With DFT-LDA, we obtain for a neutral Ni antisite on the Mo site (Ni_Mo) (next to 6 Mo, 4 Ni and 2 W) in W3Mo3Ni2 (#99) (periodic cell with 32 atoms) a density of states N(E) averaged over approximately EF ± 0.4 eV of 0.861 states/eV per atom.
Calculations on TaNb2W5 (#63) with SOGGA yield a density of states N(E) averaged over approximately EF ± 0.4 eV of 0.536 states/eV per atom.
Calculations on Nb2CN (#187) with hybrid DFT (HSE06) yield a density of states N(E) averaged over approximately EF ± 0.4 eV of 0.324 states/eV per atom.
Calculations on plutonium monosilicide (#62) with rMS-RPBEl yield a density of states N(E) averaged over approximately EF ± 0.4 eV of 2.552 states/eV per atom, a spin polarisation in the vicinity of the Fermi level of 88.22 % and a largest single-site spin moment (m_max) of 5.394 Bohr magnetons.
Calculations on In substituting for Mg in BaMgGa (P4/nmm) (1 in 8) with hybrid DFT (HSE06) yield a density of states N(E) averaged over approximately EF ± 0.4 eV of 0.518 states/eV per atom.
With hybrid DFT (HSE06), we obtain for Ba2Mg4InGa3 (#115) a density of states N(E) averaged over approximately EF ± 0.4 eV of 0.526 states/eV per atom.
With vdW-DF2, we obtain for Ge incorporated on the Si sublattice (Ge_Si) (5-fold site) in SrCuSi3 (#107) (1 out of 27) a density of states N(E) averaged over approximately EF ± 0.4 eV of 0.262 states/eV per atom.
With hybrid DFT (HSE06), we obtain for Ru substituting for Rh in RhCo4 (P-6m2) (25% Ru) (remark: doubtful: the cell isn't fully relaxed) a density of states N(E) averaged over approximately EF ± 0.4 eV of 0.347 states/eV per atom, a spin polarisation in the vicinity of the Fermi level of -25.10 %, a M_tot per cell of 36.11 Bohr magnetons and a largest single-site spin moment (m_max) of 2.300 Bohr magnetons.
Calculations on a neutral Cu antisite on the Se site (Cu_Se) in MoCu3Se4 (#215) (periodic cell with 32 atoms) with r²SCAN+D3(BJ) yield a density of states N(E) averaged over approximately EF ± 0.4 eV of 0.580 states/eV per atom.
Calculations on Hf15Te10Br2 (#8) (distant pair) with hybrid DFT (HSE06) yield a density of states N(E) averaged over approximately EF ± 0.4 eV of 0.409 states/eV per atom.
Calculations on a neutral Au-on-Cu antisite in AuCu4 (C2/m) (30-atom cell) with DFT (PBEsol) (remark: doubtful: it relaxed to a cell whose proportions differ from the given one's by over 8%) yield a density of states N(E) averaged over approximately EF ± 0.4 eV of 0.288 states/eV per atom.
Calculations on WPtAl (#119) with hybrid DFT (HSE06) yield a density of states N(E) averaged over approximately EF ± 0.4 eV of 0.336 states/eV per atom.
With DFT (r2SCAN), we obtain for Ba5As2 (C2/c) a density of states N(E) averaged over approximately EF ± 0.4 eV of 0.842 states/eV per atom.
With DFT (r2SCAN), we obtain for ScMo2Al4 (#139) a density of states N(E) averaged over approximately EF ± 0.4 eV of 0.453 states/eV per atom, a Hill shear modulus of 94.63 GPa, a Young's modulus (Voigt–Reuss–Hill average) of 233.2 GPa, an elastic tensor component C11 of 255.9 GPa, an elastic tensor component C12 of 105.7 GPa and an elastic tensor component C13 of 64.81 GPa.
With DFT (PBEsol), we obtain for Y incorporated on the Sc sublattice (Y_Sc) (next to 3 Se and 3 Te) in Sc3Te2Se2 (#2) (1 out of 12) a density of states N(E) averaged over approximately EF ± 0.4 eV of 0.336 states/eV per atom.
With MVS, we obtain for Bi3Te4 (#65) a density of states N(E) averaged over approximately EF ± 0.4 eV of 0.384 states/eV per atom.
Calculations on P substituting for Te in ScPd5Te (P4/mmm) (1 in 4) with r²SCAN-L yield a density of states N(E) averaged over approximately EF ± 0.4 eV of 0.350 states/eV per atom.
Calculations on a neutral O vacancy (V_O) (site 3 of 3) in K2BaCuN6O12 (#69) (periodic cell with 44 atoms) with DFT (PBEsol) yield a density of states N(E) averaged over approximately EF ± 0.4 eV of 0.099 states/eV per atom, a M_tot per cell of 0.000 Bohr magnetons and a largest single-site spin moment (m_max) of 0.417 Bohr magnetons.
With DFT (r2SCAN), we obtain for Na substituting for Nb in Nb4N5 (I4/m) (25% Na) a density of states N(E) averaged over approximately EF ± 0.4 eV of 0.162 states/eV per atom.
With DFT (PBEsol), we obtain for Mo incorporated on the Ge sublattice (Mo_Ge) in L12 Fe3Ge (1 out of 8) (remark: doubtful) a density of states N(E) averaged over approximately EF ± 0.4 eV of 0.949 states/eV per atom, a spin polarisation in the vicinity of the Fermi level of -44.87 %, a M_tot per cell of 47.26 Bohr magnetons and a largest single-site spin moment (m_max) of 2.158 Bohr magnetons.
Calculations on V3GeO8 (#71) with DFT (PBEsol) yield a density of states N(E) averaged over approximately EF ± 0.4 eV of 0.455 states/eV per atom, a spin polarisation in the vicinity of the Fermi level of 85.15 % and a largest single-site spin moment (m_max) of 1.157 Bohr magnetons.
Calculations on a neutral Ti vacancy (V_Ti) in TiWMo2Si8 (#123) (periodic cell with 48 atoms) with hybrid DFT (HSE06) yield a density of states N(E) averaged over approximately EF ± 0.4 eV of 0.159 states/eV per atom.
Calculations on Lu incorporated on the Pd sublattice (Lu_Pd) in palladium diselenide (#205) (1 out of 8) with MS0 yield a density of states N(E) averaged over approximately EF ± 0.4 eV of 0.542 states/eV per atom.
With hybrid DFT (HSE06), we obtain for a neutral As vacancy in InB3P2As2 (Amm2) (72-atom cell) a density of states N(E) averaged over approximately EF ± 0.4 eV of 0.068 states/eV per atom.
With hybrid DFT (HSE06), we obtain for HfZrC (P3m1) a density of states N(E) averaged over approximately EF ± 0.4 eV of 0.504 states/eV per atom.
With AM05, we obtain for a neutral Si antisite on the Ta site (Si_Ta) in ZrTiTa2Si8 (#38) (periodic cell with 36 atoms) a density of states N(E) averaged over approximately EF ± 0.4 eV of 0.380 states/eV per atom.
With N12, we obtain for WAl5 (#182) a density of states N(E) averaged over approximately EF ± 0.4 eV of 0.190 states/eV per atom.
With DFT (r2SCAN), we obtain for Zn incorporated on the Al sublattice (Zn_Al) (site 4 of 7) in WAl4 (#8) (1 out of 24) a density of states N(E) averaged over approximately EF ± 0.4 eV of 0.334 states/eV per atom.
Calculations on a neutral Ca vacancy (12-fold site) in Ca2La2Ru (P4/mmm) (30-atom cell) with SOGGA yield a density of states N(E) averaged over approximately EF ± 0.4 eV of 1.006 states/eV per atom.
With optB88-vdW, we obtain for Sr4Zn (#221) a density of states N(E) averaged over approximately EF ± 0.4 eV of 1.256 states/eV per atom.
With SG4, we obtain for Zn substituting for Si in CaLa2Si2 (P4/mbm) (1 in 12) a density of states N(E) averaged over approximately EF ± 0.4 eV of 0.660 states/eV per atom.
With SOGGA, we obtain for Zn incorporated on the Si sublattice (Zn_Si) in IrNiSi (#216) (1 out of 8) a density of states N(E) averaged over approximately EF ± 0.4 eV of 0.528 states/eV per atom.